DFT results

Compound, Symmetry, Case, Method, Result
Ba4SrB3N6, "Im-3m, No. 229", "potassium substituting for barium, 1/8 substitution", r2SCAN meta-GGA, lattice constant a 7.992 Å; mean distance from the doped site to its 6 nearest neighbours 2.958 Å; change in volume per atom -0.439 %
BaY4In5, "P4/mmm, No. 123", -, r2SCAN meta-GGA, lattice constant a 3.833 Å; lattice constant c 19.43 Å; density 6.206 g/cm³; mean distance to the nearest neighbour 3.292 Å; shortest distance between two atoms 3.232 Å
high-pressure clinoenstatite (MgSiO3), C2/c, "Sb substituting for Si, 12.5% Sb", r2SCAN meta-GGA, lattice constant a 9.466 Å; lattice constant b 8.878 Å; lattice constant c 5.158 Å; mean distance from the doped site to its 4 nearest neighbours 1.980 Å; change in volume per atom 4.261 %
LiNbO3-type MgTiO3, -, "nickel substituting for titanium, 1/8 substitution", HSE06 hybrid DFT, lattice constant a 5.041 Å; lattice constant c 13.59 Å; mean distance from the doped site to its 3 nearest neighbours 1.864 Å; change in volume per atom -1.509 %
TlHfSe2Cl, "P21/m, No. 11", "antimony substituting for selenium (3-fold site), 1/16 substitution", r2SCAN meta-GGA, lattice constant a 8.704 Å; lattice constant b 3.870 Å; lattice constant c 8.944 Å; mean distance from the doped site to its 3 nearest neighbours 2.921 Å; change in volume per atom -0.022 %
PtCo2CuRu4, "P4mm, No. 99", -, DFT (PBEsol), lattice constant a 2.619 Å; lattice constant c 14.68 Å; density 12.88 g/cm³; mean distance to the nearest neighbour 2.557 Å; mean distance from Co to its 12 nearest neighbours 2.564 Å
SrMg2Zn2, I4/mmm, -, r2SCAN meta-GGA, lattice constant a 4.458 Å; lattice constant c 12.08 Å; density 3.692 g/cm³; mean distance to the nearest neighbour 2.827 Å; shortest distance between two atoms 2.532 Å
RuNi4Si10, "C2/m, No. 12", "cobalt substituting for nickel (site 2 of 2), 1/12 substitution", r2SCAN meta-GGA, lattice constant a 6.598 Å; lattice constant b 3.814 Å; lattice constant c 15.96 Å; mean distance from the doped site to its 8 nearest neighbours 2.310 Å; change in volume per atom -0.533 %
Pd9Ni2Te, "P4/mmm, No. 123", -, DFT (PBEsol), lattice constant a 3.894 Å; lattice constant c 11.47 Å
InClBr2, "P1, No. 1", "iodine substituting for chlorine (site 2 of 2), 1/8 substitution", r2SCAN+D3(BJ), lattice constant a 6.647 Å; lattice constant b 6.686 Å; lattice constant c 6.725 Å; mean distance from the doped site to its 2 nearest neighbours 2.863 Å; change in volume per atom 2.131 %
ZrZnInAl, Pmmm, "Au substituting for Zn, 1 in 8", r2SCAN meta-GGA, lattice constant a 4.153 Å; lattice constant b 4.162 Å; lattice constant c 4.265 Å; mean distance from the doped site to its 12 nearest neighbours 2.971 Å; change in volume per atom 0.527 %
Sr5PtAg2, "C2/c, No. 15", -, r2SCAN meta-GGA, lattice constant a 18.41 Å; lattice constant b 7.569 Å; lattice constant c 8.419 Å; β of the conventional cell 97.60 °
CdZn2Se2Te, Cm, "S substituting for Se (next to 4 Zn), 1 in 12", r2SCAN meta-GGA, lattice constant a 13.88 Å; lattice constant b 4.205 Å; lattice constant c 11.98 Å; mean distance from the doped site to its 4 nearest neighbours 2.392 Å; change in volume per atom -0.791 %
MnCo2Pb, "Fm-3m, No. 225", -, DFT (PBEsol), lattice constant a 6.006 Å; density 11.65 g/cm³; mean distance to the nearest neighbour 2.601 Å; mean distance from Pb to its 8 nearest neighbours 2.601 Å
CdSnAsSb, "Cc, No. 9", "zinc substituting for cadmium, 1/8 substitution", r2SCAN meta-GGA, lattice constant a 8.948 Å; lattice constant b 8.959 Å; lattice constant c 7.613 Å; mean distance from the doped site to its 4 nearest neighbours 2.599 Å; change in volume per atom -1.306 %
Mn2GeI6, -, ultrathin sheet, r2SCAN meta-GGA, lattice constant a 7.278 Å; height between the outermost atoms 3.345 Å